Simulation summary

compound, system, method, remark, ΔBE(Al 2p3/2) vs. the substrate peak [eV], initial-state term of ΔEB(Al 2p3/2) relative to the substrate line [eV], final-state contribution to the Al 2p3/2 core-level shift relative to the substrate peak [eV]
"hydroxylated α-Al2O3(0001), with 15.3 bridging OH per nm²", "Al atom (in C4H13AlNO; bonded to H, O and N, and to 3 O of the surface) of the adsorbed product of the step O-AlH2(NEtMe2)* + H2O → O-AlH(OH)(NEtMe2)* + H2 (earlier: AlH3(NEtMe2) binds at O-H and loses H as H2), coverage 0.73 per nm²", r2SCAN ΔSCF on r2SCAN+rVV10 geometries, "its lab check passed, but had no case like this; the product may have lower forms", -0.15, -0.23, 0.08